| Formula | Space group | Method | Remark | Hole effective mass mh* harmonically averaged over directions [m₀] |
|---|---|---|---|---|
| CsSrInI6 | P312 | PBEsol+D3(BJ) | doubtful | 4.639 |